Compound  Space group  Case  Method  Remark  Result
Ba₂Ag₃ZnAl₄  P-4m2, No. 115  neutral Zn antisite on the Al site (site 3 of 3), 30-atom host supercell, chemical potentials taken from the elemental phases  BEEF-vdW  doubtful: it includes the strain energy of another functional's geometry  formation enthalpy 0.0 eV
Hf₂Ti₂N₃  P-1, No. 2  neutral N-site vacancy (next to 3 Hf and 3 Ti), 35-atom host supercell, chemical potentials taken from the elemental phases  r²SCAN  -  formation enthalpy 3.9 eV
Pt₂Cu₃Al₂  R3m, No. 160  neutral Cu-site vacancy (next to 6 Al and 6 Cu), supercell size: 28 atoms  vdW-DF2  -  density of states within about 0.4 eV of the Fermi energy 0.428 states/eV per atom
V₃Cr₅  P4/mmm, No. 123  -  LDA  -  density of states within about 0.2 eV of the Fermi energy 0.613 states/eV per atom
Ti₃VC₂Sb₂(11-20) slab  P3m1, No. 156  6.4 Å thick layer  HSE06  -  density of states within about 0.2 eV of the Fermi energy 0.339 states/eV per atom
Fe₇Co  P-6m2, No. 187  -  SevenNet-l3i5 (machine-learned potential)  -  volume per atom 11 Å³ per atom
SrScPd2Al  I-4m2  -  MS-B86bl  -  density of states within about 0.4 eV of the Fermi energy 0.665 states/eV per atom
SrCu2Si2  I4/mmm  (100) surface, 8.3 Å film  HSE06  doubtful: it includes the strain energy of another functional's geometry  surface energy per unit area 1.1 J/m²